Formula & Case & Theory & Remark & Result \\
\hline
reaction IrF6(g) + 7 AlI3(g) → IrAl(s) + 6 AlFI2(g) + 9/2 I2(g) & - & ωB97M(2) with measured sublimation enthalpies and rev-vdW-DF2's formation energy of the solid & the same calculation in ωB97M-V missed its lab check & reaction enthalpy at 298 K -6.97 eV \\
amorphous HfO2 with 6.7 OH per nm² & reaction O-H* + BuCN → O-(BuCN·H)* (BuCN = pentanenitrile), 1.19 nm² cell & ωB97M-V//r2SCAN+rVV10 & r2SCAN+rVV10 missed its lab check on barriers; one patch of a glass that a learned potential made & activation barrier (from the adsorbed state) 1.63 eV; transition-state energy (relative to the separated reactants) 0.41 eV \\